Within harmonic transition-state theory on rev-vdW-DF2, the reaction Rh(EtCp)(cod)* → Rh(cod)* + (EtCp)* on Rh(111) precovered with 5.7 CO per nm² (1.57 nm² cell, cod: 1,5-cyclooctadiene) (remark: this method missed its lab check on clean surfaces' barriers; the saddle is mainly another motion than the bond's breaking; may be too fast, as any rise to the separated fragments isn't counted) is found to have a log10(kf/s⁻¹) at 200 °C of 9.2, a log10(kf/s⁻¹) at 300 °C of 9.8 and a log10(kf/s⁻¹) at 400 °C of 10.2.
Within harmonic transition-state theory on optB88-vdW//rev-vdW-DF2, the reaction SiH(CH3)3* → SiH(CH3)2* + CH3* on Ru(0001) precovered with 2.5 acac per nm² (1.59 nm² cell, acac: acetylacetonate) (remark: the same calculation in rev-vdW-DF2 missed its lab check on clean surfaces' barriers; the saddle has no imaginary mode on a rigid slab; DFT didn't follow the whole path; an earlier saddle may be higher; may be too fast, as any rise to the separated fragments isn't counted) is found to have a log10(kf/s⁻¹) at 200 °C of 0.8, a log10(kf/s⁻¹) at 300 °C of 2.3 and a log10(kf/s⁻¹) at 400 °C of 3.4.
Within harmonic transition-state theory on r²SCAN+rVV10//rev-vdW-DF2, bond cleavage in CH3CH2OH* yielding CH2CH2OH* and H* on the (111) facet of Ir after preadsorption of 1.9 C5H4Et per nm² (slab cell with a surface area of 1.61 nm²) (remark: the same calculation in rev-vdW-DF2 missed its lab check on clean surfaces' barriers) is found to have a log10(kf/s⁻¹) at 200 °C of 4.6, a log10(kf/s⁻¹) at 300 °C of 5.7, a log10(kf/s⁻¹) at 400 °C of 6.5 and a log10 of the reverse rate constant in s⁻¹ at 300 °C, per site at unit coverages of 5.8.
bond cleavage in HCOOH* yielding CHOH* and O* on the (110) facet of Mo after preadsorption of 2.3 C5H4Et per nm² (slab cell with a surface area of 1.75 nm²) was studied in harmonic transition-state theory on r²SCAN+rVV10//rev-vdW-DF2 (remark: the same calculation in rev-vdW-DF2 missed its lab check on clean surfaces' barriers), where its log10(kf/s⁻¹) at 200 °C equals 5.8, its log10(kf/s⁻¹) at 300 °C equals 7.1, its log10(kf/s⁻¹) at 400 °C equals 8.0 and its log10 of the reverse rate constant in s⁻¹ at 300 °C, per site at unit coverages equals -5.5.